First-principles data

crystal	functional	remark	result
a-Si0.41B0.36Zr0.23Ox	DFT (r2SCAN)	a learned potential made the glass	dielectric constant κ (static) 6.36
a-Ga–Ge–Te (8 at.% Ga, 26 at.% Ge and 66 at.% Te)	r²SCAN+rVV10	a learned potential made the glass	mass per unit volume 5.396 g cm⁻³; elastic modulus 22.7 GPa; CN_avg 2.78; average nearest-neighbor bond length 2.672 angstrom; formation energy E_f -0.0127 eV atom⁻¹
a-La0.58Nb0.42Ox	r²SCAN with HSE06's shift	a learned potential made the glass	calculated E_g (Tauc) 4.74 eV; index of refraction at 633 nm 2.088
a-Si0.69Al0.17Zr0.14Ox	DFT (r2SCAN)	a learned potential made the glass	dielectric constant κ (static) 5.56
a-Ge–Sb–Se (49 at.% Ge, 20 at.% Sb and 31 at.% Se)	r²SCAN+rVV10	a learned potential made the glass	mass per unit volume 5.203 g cm⁻³; elastic modulus 38.9 GPa; CN_avg 3.24; average nearest-neighbor bond length 2.557 angstrom; formation energy E_f -0.00959 eV atom⁻¹
a-Ge–Te (32 at.% Ge and 68 at.% Te)	r²SCAN with HSE06's shift	a learned potential made the glass; this method failed a lab check: Tauc gap, between like materials	calculated E_g (Tauc) 0.479 eV
a-Hf0.51Si0.25Ti0.19Al0.05Ox	r²SCAN+rVV10	a learned potential made the glass	mass per unit volume 6.364 g cm⁻³; elastic modulus 124 GPa; average coordination number of the cations 5.52; average nearest-neighbor bond length 1.976 angstrom; formation energy E_f -3.41 eV atom⁻¹
a-Hf-Si-O-N (cation ratio Hf:Si = 94:6, N/(N+O) = 0.32)	DFT (r2SCAN)	a learned potential made the glass	dielectric constant κ (static) 20.4
a-Zn0.7Al0.3Ox	r²SCAN+rVV10	a learned potential made the glass	mass per unit volume 4.715 g cm⁻³; elastic modulus 105 GPa; average coordination number of the cations 4.17; average nearest-neighbor bond length 1.920 angstrom; formation energy E_f -2.12 eV atom⁻¹
a-Ge–Si–Se (36 at.% Ge, 16 at.% Si and 48 at.% Se)	hybrid DFT (HSE06)	a learned potential made the glass	calculated band gap E_g excluding band-tail states 2.01 eV
a-La0.51Al0.34Zr0.15Ox	r²SCAN with HSE06's shift	a learned potential made the glass	calculated E_g (Tauc) 5.44 eV; index of refraction at 633 nm 1.976
a-Si0.56La0.38Mg0.06Ox	a learned potential	-	density (d) 4.075 g cm⁻³; total atom concentration 68.89 atoms/nm³; average coordination number of the cations 5.30